Simulation summary

- cubic MgInGa4Se8 [F-43m]: DFT-r2SCAN (remark: without LO-TO splitting) highest optical phonon frequency at Γ 278 cm^-1
- ScAlN2 [R-3m], -1.6% uniaxial strain along [11-20]: r2SCANh theoretical electronic band gap 1.8 eV